Calculated properties

first intermediate in the aqueous cleavage of the Si-O bond of Si(OH)3-OSi(CH3)3 (a cluster model of a silylated oxide or low-k film) by H3PO4, 3 further explicit waters, etchant at 1 mol/L, associative path; at this point: adduct by B3LYP-D4/C-PCM => Si–O distance to the leaving group 1.642 Å
the reactant complex of the gas-phase ligand exchange SiH2(OCH3)2 + AlH3 → SiH3OCH3 + AlH2(CH3O), singlet by ωB97X-D3(BJ) => Si-O bond length (bond that breaks during the reaction) 1.70 Å, Si-O Mayer bond order (bond broken by the reaction) 0.91, Al-H bond length (bond that breaks during the reaction) 1.60 Å, Al-H Mayer bond order (bond broken by the reaction) 0.92, d(Si–H) for the bond formed by the reaction 3.01 Å, MBO of the Si–H bond that forms in the reaction 0.04
the fifth transition state in the aqueous cleavage of the Si-O bond of SiF3-OSn(OH)3 (a cluster model of a silicate of Sn) by OH⁻, 3 further explicit waters, etchant at 1 mol/L, associative path; at this point: Si-O breaks by B3LYP-D4/C-PCM => Si–O distance to the leaving group 2.973 Å, modulus of the imaginary frequency ω<sub>i</sub> 59 1/cm
first transition state in the aqueous cleavage of the Si-O bond of Si(OH)3-OH by HF2⁻, 4 further explicit waters, etchant at 1 mol/L, associative path; at this point: Si-F forms and H transfer by B3LYP-D4/C-PCM => Si–O distance to the leaving group 1.660 Å, modulus of the imaginary frequency ω<sub>i</sub> 188 1/cm, incipient Si–F bond length 2.197 Å, attack angle relative to the bond to the leaving group 84 °
fourth transition state in the aqueous cleavage of the Si-O bond of SiF3-OTi(OH)3 (a cluster model of a silicate of Ti) by HF, 3 further explicit waters, etchant at 1 mol/L, associative path; at this point: H transfer by B3LYP-D4/C-PCM => Si–O distance to the leaving group 1.855 Å, modulus of the imaginary frequency ω<sub>i</sub> 528 1/cm
the second intermediate in the aqueous cleavage of the Si-O bond of Si(OH)3-OGe(OH)3 (a cluster model of SiGe's oxide) by H2F3⁻, 3 further explicit waters, etchant at 1 mol/L, associative path; at this point: adduct by B3LYP-D4/C-PCM => Si–O distance to the leaving group 1.854 Å, new Si–F bond length 1.704 Å, ∠(new ligand–central atom–leaving group) 178 °
intermediate in the aqueous cleavage of the Si-O bond of Si(OH)3-OSO2OH (a cluster model of SiO2 in sulfuric acid) by OH⁻ with N(CH3)4⁺, 3 further explicit waters, etchant at 1 mol/L, its parts already together, associative path; at this point: adduct by B3LYP-D4/C-PCM => Si–O distance to the leaving group 1.812 Å
first transition state of Si-O bond breaking in the aqueous etching of SiO<sub>2</sub> by H<sub>3</sub>PO<sub>4</sub> (modeled with the SiF<sub>3</sub>-OSi(OH)<sub>3</sub> cluster), no further explicit waters, etchant at 1 mol/L, associative path; at this point: Si-O forms by B3LYP-D4/C-PCM => Si–O distance to the leaving group 1.608 Å, modulus of the imaginary frequency ω<sub>i</sub> 161 1/cm, incipient Si–O bond length 2.221 Å, attack angle relative to the bond to the leaving group 84 °
second transition state in the aqueous cleavage of the Si-O bond of Si(OSiH3)2(CH3)-OSiH3 (a cluster model of a low-k organosilicate) by HF with H3O⁺, 3 further explicit waters, etchant at 1 mol/L, its parts already together, associative path; at this point: H transfer by B3LYP-D4/C-PCM => Si–O distance to the leaving group 1.853 Å, modulus of the imaginary frequency ω<sub>i</sub> 459 1/cm
the first intermediate in the aqueous cleavage of the Si-O bond of SiF3-OH by H3PO4 with H3O⁺, 3 further explicit waters, etchant at 1 mol/L, its parts already together, associative path; at this point: adduct by B3LYP-D4/C-PCM => Si–O distance to the leaving group 1.667 Å
second intermediate in the aqueous cleavage of the Si-O bond of Si(OH)<sub>2</sub>F-OSiH<sub>3</sub> (a cluster model of SiO<sub>2</sub>) by water, 6 further explicit waters, in pure water, associative path; at this point: adduct by B3LYP-D4/C-PCM => Si–O distance to the leaving group 1.777 Å
1st intermediate of aq. Si-O cleavage by H<sub>3</sub>PO<sub>4</sub> (SiF<sub>3</sub>-OSiH<sub>3</sub>, cluster model for SiO<sub>2</sub>), 2 further explicit waters, etchant at 1 mol/L, associative path; at this point: adduct by B3LYP-D4/C-PCM => Si–O distance to the leaving group 1.643 Å
first transition state in the aqueous cleavage of the Si-O bond of Si(CH=CH2)(CH3)2-OSiH3 (a cluster model of a silylated oxide or low-k film) by water (helped by H3PO4), 3 further explicit waters, etchant at 1 mol/L, associative path; at this point: Si-O forms and 2 H transfers by B3LYP-D4/C-PCM => Si–O distance to the leaving group 1.859 Å, modulus of the imaginary frequency ω<sub>i</sub> 164 1/cm, incipient Si–O bond length 2.332 Å, attack angle relative to the bond to the leaving group 178 °
first intermediate in the aqueous cleavage of the Si-O bond of Si(NH2)2(OH)-OSiH3 (a cluster model of silicon oxynitride) by HF with HCl, 3 further explicit waters, etchant at 1 mol/L, its parts already together, associative path; at this point: adduct by B3LYP-D4/C-PCM => Si–O distance to the leaving group 1.658 Å, new Si–F bond length 1.711 Å, ∠(new ligand–central atom–leaving group) 93 °
the fourth transition state in the aqueous cleavage of the Si-O bond of SiF3-OSi(OH)3 (a cluster model of SiO2) by OH⁻, 4 further explicit waters, etchant at 1 mol/L, associative path; at this point: Si-O breaks and 2 H transfers by B3LYP-D4/C-PCM => Si–O distance to the leaving group 1.898 Å, modulus of the imaginary frequency ω<sub>i</sub> 475 1/cm
the second transition state in the aqueous cleavage of the Si-O bond of Si(OH)2F-OSiH3 (a cluster model of SiO2) by HF2⁻, no further explicit waters, etchant at 1 mol/L, associative path; at this point: Si-O breaks and H transfer by B3LYP-D4/C-PCM => Si–O distance to the leaving group 2.183 Å, modulus of the imaginary frequency ω<sub>i</sub> 181 1/cm